Computed values

DFT-PBE predicts that NiSc₃Si₃W₂ (Amm2) has a V/N of 16.4 Å³/atom.

DFT-r2SCAN predicts that Ba₂O₃Tl₂ (R3̄m) has a V/N of 22.1 Å³/atom.